First-principles data

Compound	Symmetry	Case	Method	Remark	Surface energy σ [J/m^2]
tetragonal Al<sub>2</sub>BAs<sub>3</sub>(100)	I-4m2	t<sub>film</sub> = 3.8 Å	SCAN+rVV10	doubtful: it includes the strain energy of another functional's geometry	0.76